Simulation summary

1. CaV₂O₆ (calcium metavanadate) [C2/m, No. 12], (001) surface plane: r2SCAN ionisation energy 8.87 eV
2. Al₇CoO₄₈W₈Y₈ [P1, No. 1]: HSE06 calculated band-gap energy 4.07 eV
3. CoNiSi₄ [R3̄m, No. 166]: r2SCAN theoretical density 5.04 g cm⁻³, E_compound − E_competing phases -26 meV/atom, cohesive energy E_c 5.09 eV atom⁻¹, electronic density of states at the Fermi level N(E_F) 0.17 per eV per atom
4. OSi₃Y [P3̄m1, No. 164]: r2SCAN+rVV10 B_0 107 GPa
5. (041)-oriented Ba₂MgO₃ surface [C2/c, No. 15]: r2SCAN E_surf 0.73 J/m^2
6. Ba3Sn2S3 [I4/mmm]: r2SCAN+rVV10 theoretical density 4.86 g cm⁻³, cohesive energy E_c 4.49 eV atom⁻¹, electronic density of states at the Fermi level N(E_F) 0.236 per eV per atom
7. AlO₆SbTi [P4₂nm, No. 102]: r2SCAN+U net spin moment 0.00 μB per atom
8. (112)-oriented Au₄ScTi surface [P4/mmm, No. 123]: r2SCAN E_surf 1.48 J/m^2